Formula, Symmetry, Functional, Surface energy σ [J/m²]
BeP4Si2Zn(211) slab, I-4, r²SCAN, 1.15